Simulation summary

hexagonal Hf3Nb2Al3 (P63/mcm, #193) by DFT-r2SCAN -> degree of current spin polarization (negative when minority-spin dominated) 0.00 %, lowest plasma frequency ωp along any direction 1.97 eV, ħω_p (largest principal component) 3.43 eV, ρ × λ 24.5 10⁻¹⁶ Ω m², ρλ figure of merit along the optimum axis 16.0 10⁻¹⁶ Ω m², ρλ along the worst axis 33.4 10⁻¹⁶ Ω m²
tetragonal LaGaAl (I41md, #109) by DFT-r2SCAN -> degree of current spin polarization (negative when minority-spin dominated) 0.00 %, lowest plasma frequency ωp along any direction 3.61 eV, ħω_p (largest principal component) 3.75 eV, ρ × λ 17.4 10⁻¹⁶ Ω m², ρλ figure of merit along the optimum axis 17.3 10⁻¹⁶ Ω m², ρλ along the worst axis 17.7 10⁻¹⁶ Ω m²
trigonal Mn2Co3Si (P-3m1, #164) by DFT-r2SCAN -> degree of current spin polarization (negative when minority-spin dominated) 100 %, lowest plasma frequency ωp along any direction 2.91 eV, ħω_p (largest principal component) 3.07 eV, ρ × λ 19.0 10⁻¹⁶ Ω m², ρλ figure of merit along the optimum axis 17.9 10⁻¹⁶ Ω m², ρλ along the worst axis 19.6 10⁻¹⁶ Ω m²
monoclinic Y2Cu3Si (P21/m, #11) by DFT-r2SCAN -> degree of current spin polarization (negative when minority-spin dominated) 0.00 %, lowest plasma frequency ωp along any direction 2.40 eV, ħω_p (largest principal component) 3.97 eV, ρ × λ 21.2 10⁻¹⁶ Ω m², ρλ figure of merit along the optimum axis 14.0 10⁻¹⁶ Ω m², ρλ along the worst axis 35.5 10⁻¹⁶ Ω m²
cubic Co2ZnGe (Fm-3m, #225) by DFT-r2SCAN -> degree of current spin polarization (negative when minority-spin dominated) 0.00 %, lowest plasma frequency ωp along any direction 4.64 eV, ħω_p (largest principal component) 4.64 eV, ρ × λ 12.8 10⁻¹⁶ Ω m², ρλ figure of merit along the optimum axis 12.8 10⁻¹⁶ Ω m², ρλ along the worst axis 12.8 10⁻¹⁶ Ω m²
tetragonal ZrMn4Al8 (I4/mmm, #139) by DFT-r2SCAN -> degree of current spin polarization (negative when minority-spin dominated) 42 %, lowest plasma frequency ωp along any direction 3.00 eV, ħω_p (largest principal component) 3.48 eV, ρ × λ 19.3 10⁻¹⁶ Ω m², ρλ figure of merit along the optimum axis 18.1 10⁻¹⁶ Ω m², ρλ along the worst axis 22.2 10⁻¹⁶ Ω m²
rhombohedral Ni3Ir2 (R-3m, #166) by DFT-r2SCAN -> degree of current spin polarization (negative when minority-spin dominated) 14 %, lowest plasma frequency ωp along any direction 4.95 eV, ħω_p (largest principal component) 6.95 eV, ρ × λ 6.4 10⁻¹⁶ Ω m², ρλ figure of merit along the optimum axis 5.5 10⁻¹⁶ Ω m², ρλ along the worst axis 9.5 10⁻¹⁶ Ω m²
monoclinic Ni4GeSi3 (P21/m, #11) by DFT-r2SCAN -> degree of current spin polarization (negative when minority-spin dominated) 0.00 %, lowest plasma frequency ωp along any direction 4.65 eV, ħω_p (largest principal component) 5.59 eV, ρ × λ 13.2 10⁻¹⁶ Ω m², ρλ figure of merit along the optimum axis 10.9 10⁻¹⁶ Ω m², ρλ along the worst axis 16.7 10⁻¹⁶ Ω m²
rhombohedral CaNi3 (R-3m, #166) by DFT-r2SCAN -> degree of current spin polarization (negative when minority-spin dominated) 15 %, lowest plasma frequency ωp along any direction 2.69 eV, ħω_p (largest principal component) 3.28 eV, ρ × λ 16.0 10⁻¹⁶ Ω m², ρλ figure of merit along the optimum axis 14.6 10⁻¹⁶ Ω m², ρλ along the worst axis 19.7 10⁻¹⁶ Ω m²
MnRh6Zn5 (Cmmm) by DFT-r2SCAN -> degree of current spin polarization (negative when minority-spin dominated) 0.00 %, lowest plasma frequency ωp along any direction 3.23 eV, ħω_p (largest principal component) 4.15 eV, ρ × λ 14.9 10⁻¹⁶ Ω m², ρλ figure of merit along the optimum axis 11.2 10⁻¹⁶ Ω m², ρλ along the worst axis 18.3 10⁻¹⁶ Ω m²
orthorhombic La4PtCu3 (Pmm2, #25) by DFT-r2SCAN -> degree of current spin polarization (negative when minority-spin dominated) -12 %, lowest plasma frequency ωp along any direction 2.83 eV, ħω_p (largest principal component) 3.89 eV, ρ × λ 16.9 10⁻¹⁶ Ω m², ρλ figure of merit along the optimum axis 13.0 10⁻¹⁶ Ω m², ρλ along the worst axis 22.9 10⁻¹⁶ Ω m²
Hf3Co8Cu (Cmcm) by DFT-r2SCAN -> degree of current spin polarization (negative when minority-spin dominated) 51 %, lowest plasma frequency ωp along any direction 2.15 eV, ħω_p (largest principal component) 2.80 eV, ρ × λ 21.1 10⁻¹⁶ Ω m², ρλ figure of merit along the optimum axis 15.1 10⁻¹⁶ Ω m², ρλ along the worst axis 29.6 10⁻¹⁶ Ω m²
tetragonal SmCo2Si2 (I4/mmm, #139) by DFT-r2SCAN -> degree of current spin polarization (negative when minority-spin dominated) 0.00 %, lowest plasma frequency ωp along any direction 3.42 eV, ħω_p (largest principal component) 5.12 eV, ρ × λ 14.8 10⁻¹⁶ Ω m², ρλ figure of merit along the optimum axis 10.5 10⁻¹⁶ Ω m², ρλ along the worst axis 18.5 10⁻¹⁶ Ω m²
tetragonal Cu15Al4Sn (P4/mmm, #123) by DFT-r2SCAN -> degree of current spin polarization (negative when minority-spin dominated) 0.00 %, lowest plasma frequency ωp along any direction 6.75 eV, ħω_p (largest principal component) 7.87 eV, ρ × λ 9.0 10⁻¹⁶ Ω m², ρλ figure of merit along the optimum axis 8.4 10⁻¹⁶ Ω m², ρλ along the worst axis 10.6 10⁻¹⁶ Ω m²
tetragonal TiRh4CdIn2 (I4/mmm, #139) by DFT-r2SCAN -> degree of current spin polarization (negative when minority-spin dominated) 0.00 %, lowest plasma frequency ωp along any direction 2.88 eV, ħω_p (largest principal component) 3.54 eV, ρ × λ 19.1 10⁻¹⁶ Ω m², ρλ figure of merit along the optimum axis 17.9 10⁻¹⁶ Ω m², ρλ along the worst axis 22.3 10⁻¹⁶ Ω m²
trigonal Co2Al (P-3m1, #164) by DFT-r2SCAN -> degree of current spin polarization (negative when minority-spin dominated) 94 %, lowest plasma frequency ωp along any direction 5.51 eV, ħω_p (largest principal component) 5.82 eV, ρ × λ 11.8 10⁻¹⁶ Ω m², ρλ figure of merit along the optimum axis 11.5 10⁻¹⁶ Ω m², ρλ along the worst axis 12.4 10⁻¹⁶ Ω m²
monoclinic Co2Al9 (P21/c, #14) by DFT-r2SCAN -> degree of current spin polarization (negative when minority-spin dominated) 0.00 %, lowest plasma frequency ωp along any direction 2.41 eV, ħω_p (largest principal component) 3.85 eV, ρ × λ 26.4 10⁻¹⁶ Ω m², ρλ figure of merit along the optimum axis 18.4 10⁻¹⁶ Ω m², ρλ along the worst axis 38.9 10⁻¹⁶ Ω m²
orthorhombic La3Cu4 (Cmcm, #63) by DFT-r2SCAN -> degree of current spin polarization (negative when minority-spin dominated) 0.00 %, lowest plasma frequency ωp along any direction 2.79 eV, ħω_p (largest principal component) 2.94 eV, ρ × λ 18.7 10⁻¹⁶ Ω m², ρλ figure of merit along the optimum axis 17.9 10⁻¹⁶ Ω m², ρλ along the worst axis 19.2 10⁻¹⁶ Ω m²
monoclinic Fe5CoAl6 (P2/m, #10) by DFT-r2SCAN -> degree of current spin polarization (negative when minority-spin dominated) 0.00 %, lowest plasma frequency ωp along any direction 1.93 eV, ħω_p (largest principal component) 2.64 eV, ρ × λ 23.6 10⁻¹⁶ Ω m², ρλ figure of merit along the optimum axis 18.0 10⁻¹⁶ Ω m², ρλ along the worst axis 29.0 10⁻¹⁶ Ω m²
tetragonal MnCo5Ga4 (P4/mmm, #123) by DFT-r2SCAN -> degree of current spin polarization (negative when minority-spin dominated) 3 %, lowest plasma frequency ωp along any direction 2.31 eV, ħω_p (largest principal component) 4.50 eV, ρ × λ 14.9 10⁻¹⁶ Ω m², ρλ figure of merit along the optimum axis 11.4 10⁻¹⁶ Ω m², ρλ along the worst axis 40.1 10⁻¹⁶ Ω m²
hexagonal LaAl3Ge3 (P63/mmc, #194) by DFT-r2SCAN -> degree of current spin polarization (negative when minority-spin dominated) 0.00 %, lowest plasma frequency ωp along any direction 1.25 eV, ħω_p (largest principal component) 1.44 eV, ρ × λ 123.2 10⁻¹⁶ Ω m², ρλ figure of merit along the optimum axis 117.4 10⁻¹⁶ Ω m², ρλ along the worst axis 136.7 10⁻¹⁶ Ω m²
orthorhombic GdMnAl4 (Pmma, #51) by DFT-r2SCAN -> degree of current spin polarization (negative when minority-spin dominated) -3 %, lowest plasma frequency ωp along any direction 2.66 eV, ħω_p (largest principal component) 2.75 eV, ρ × λ 30.5 10⁻¹⁶ Ω m², ρλ figure of merit along the optimum axis 29.3 10⁻¹⁶ Ω m², ρλ along the worst axis 33.0 10⁻¹⁶ Ω m²
monoclinic NiIr3Si2 (P21/m, #11) by DFT-r2SCAN -> degree of current spin polarization (negative when minority-spin dominated) 0.00 %, lowest plasma frequency ωp along any direction 2.76 eV, ħω_p (largest principal component) 3.27 eV, ρ × λ 17.2 10⁻¹⁶ Ω m², ρλ figure of merit along the optimum axis 15.0 10⁻¹⁶ Ω m², ρλ along the worst axis 19.0 10⁻¹⁶ Ω m²
LaCu (Pnma) by DFT-r2SCAN -> degree of current spin polarization (negative when minority-spin dominated) 0.00 %, lowest plasma frequency ωp along any direction 2.14 eV, ħω_p (largest principal component) 2.85 eV, ρ × λ 30.0 10⁻¹⁶ Ω m², ρλ figure of merit along the optimum axis 25.6 10⁻¹⁶ Ω m², ρλ along the worst axis 34.3 10⁻¹⁶ Ω m²